First-principles data

Ti3HfO8 (P2/c, #13), P2/c configuration, 50% heteroatomic pairs / HSE03 (remark: doubtful: it includes the strain energy of another functional's geometry) / energy relative to the ordered C222 structure 1.448 meV per atom